Computed values

r²SCAN+U predicts that Ba4Sr4PbFe4Sn2O16Cl6 in P-4m2, No. 115 has a bulk modulus of 61 GPa. HSE06, on the structure from r²SCANh gives ZnTa2O6 in R3 an electronic permittivity in HSE06 of 4.54. r²SCAN+rVV10 predicts that a (10-11)-oriented surface of Ti6Ru6AsP5 in P-62m, No. 189 has a surface energy of 2.11 J/m2. r2SCAN predicts that Zr3BeSiB4 in P-6, No. 174 has a formation energy of -0.86 eV/atom. r²SCAN+rVV10 predicts that a (110)-oriented surface of zinc-blende BP has a surface energy of 2.32 J/m2. HSE06 gives Na3HTe in P63/mmc a calculated least direct gap of 3.45 eV. Boltzmann equation in r²SCAN+U predicts that Ti5V2O13 in P-1, No. 2 (temperature: 300) (remark: without scattering by spins) has a mean lattice thermal conductivity in r2SCAN+U at 300 K of 4.04 W/(m K), a lattice thermal conductivity in its worst direction at 300 K by the Boltzmann equation in r2SCAN+U of 3.48 W/(m K) and a ratio of the best direction's lattice thermal conductivity to the worst's at 300 K by the Boltzmann equation in r2SCAN+U of 1.37. Boltzmann equation in r²SCAN predicts that SnGe2O6 in P321, No. 150 has a share of the lattice thermal conductivity that is tunnelling between modes at 300 K by the Boltzmann equation in r2SCAN of 2.92 %, a ratio of the best direction's lattice thermal conductivity to the worst's at 300 K by the Boltzmann equation in r2SCAN of 1.07, a lattice thermal conductivity in r2SCAN at 300 K in the worst direction of 18.0 W/(m K), a mean width of the phonons, as a share of their frequency, at 300 K by the Boltzmann equation in r2SCAN of 0.88 % and a mean lattice thermal conductivity at 300 K by the Boltzmann equation in r2SCAN of 18.42 W/(m K). r²SCAN+D4 predicts that GeS in Cmc21, No. 36 has a shear modulus of 15 GPa and a Young's modulus of 39 GPa. G0W0 from r²SCAN gives Zn2SnN3 in Cmc21, No. 36 a narrowing of the bands at the Fermi level by G0W0 from r2SCAN of 3 %, an occupied bandwidth by G0W0 from r2SCAN of 7.39 eV and a quasiparticle weight Z at the Fermi level by G0W0 from r2SCAN of 0.59. r²SCAN+rVV10 predicts that Ru2HfSi in Fm-3m, No. 225 has a density of 11.78 g/cm³, an energy above competing phases of -88 meV/atom and a cohesive energy of 7.08 eV/atom. r2SCAN gives LiBiS2 in R-3m, No. 166 (remark: without LO-TO splitting) a highest zone-center phonon frequency of 268 cm-1. r²SCAN+rVV10 gives ScAl3(BO3)4 in R32 a bulk modulus of 214 GPa. r²SCAN+D4 gives tsumoite (BiTe) a density of 7.92 g/cm³, an energy above competing phases of 3 meV/atom and a states at Fermi level of 0.02 per eV per atom. In the lab, BiTe (P-3m1) shows a density of 8.16 g/cm³ (tsumoite, hexagonal). r2SCAN predicts that Rb4RuF6 in R-3c, No. 167 has a static dielectric constant of 6.1. r2SCAN predicts that AlSnF5 in P21/c, No. 14 has a density of 4.13 g/cm³, an energy above competing phases of 17 meV/atom and a cohesive energy of 4.83 eV/atom.